Simulation summary

[HSE06] CdO6PtRh2 (Cmmm, No. 65), F substitutional on O (F_{O}) (2-fold site), substitution level 1/24: ΔE_sub = -2.01 eV
[r2SCAN] A15 Nb3Si, Cu substitutional on Nb (Cu_{Nb}), substitution level 1/24: ΔE_sub = 0.61 eV
[HSE06] N6VW5 (P-6m2, No. 187), O substitutional on N (O_{N}) (site 1 of 3), substitution level 1/24 (remark: doubtful: it includes the strain energy of another functional's geometry): ΔE_sub = -0.41 eV
[HSE06] Hf2ScTiZr4 (P4/mmm, No. 123), Mg substitutional on Ti (Mg_{Ti}), substitution level 1/4 (remark: doubtful: it includes the strain energy of another functional's geometry): ΔE_sub = -0.28 eV
[r²SCAN+D3(BJ)] Rb2NaTiF6 (Fm-3m), S substituting for F, 1 in 24 (remark: doubtful: the cells may differ in a second way, such as a distortion that only some of them made, so their differences needn't come from the stated change): ΔE_sub = 2.57 eV
[LDA] copper selenophosphate (Pmn21, No. 31), I substitutional on Se (I_{Se}) (site 3 of 3), substitution level 1/16 (remark: doubtful: it includes the strain energy of another functional's geometry): ΔE_sub = 0.43 eV
[LDA] Ge11Si (C2), As substituting for Ge (site 1 of 6), 1 in 44 (remark: doubtful: it includes the strain energy of another functional's geometry): ΔE_sub = 0.33 eV
[r²SCAN+D3(BJ)] S7Ta2TeW2 (P3m1, No. 156), Al substitutional on W (Al_{W}) (next to 3 S and 3 Te), substitution level 1/8 (remark: doubtful: the cells may differ in a second way, such as a distortion that only some of them made, so their differences needn't come from the stated change): ΔE_sub = 1.89 eV
[r2SCAN] cubic perovskite BaMoO3 (Pm-3m), Cr substituting for Mo, 1 in 8 (remark: doubtful: the cells may be in different spin or electronic states, so their differences needn't come from the stated change): ΔE_sub = -1.51 eV
[r2SCAN] CdMg2O5Zn2 (Imm2, No. 44), Hg substitutional on Zn (Hg_{Zn}) (site 1 of 2), substitution level 1/10: ΔE_sub = 2.84 eV
[optPBE-vdW] C2HfN3Ti4 (I4mm, No. 107), Nb substitutional on Hf (Nb_{Hf}), substitution level 1/5 (remark: doubtful: it includes the strain energy of another functional's geometry): ΔE_sub = 1.29 eV
[r²SCAN+rVV10] Al4NiPtRu2 (P4/mmm, No. 123), Co substitutional on Ni (Co_{Ni}), substitution level 1/4: ΔE_sub = 0.43 eV
[PBEsol] CGaNb3 (Cmcm, No. 63), Ti substitutional on Nb (Ti_{Nb}) (14-fold site), substitution level 1/18: ΔE_sub = -0.33 eV
[vdW-DF2] orthorhombic magnesium metasilicate perovskite, C substitutional on O (C_{O}) (4-fold site), substitution level 1/24 (remark: doubtful: it includes the strain energy of another functional's geometry): ΔE_sub = 8.33 eV
[HSE06] strontium selenite (Pnma, No. 62), S substitutional on Se (S_{Se}), substitution level 1/8: ΔE_sub = -1.54 eV
[LAK] AsIn6N4P (P3m1, No. 156), C substitutional on N (C_{N}) (site 3 of 4), substitution level 1/12 (remark: doubtful: it includes the strain energy of another functional's geometry): ΔE_sub = 2.22 eV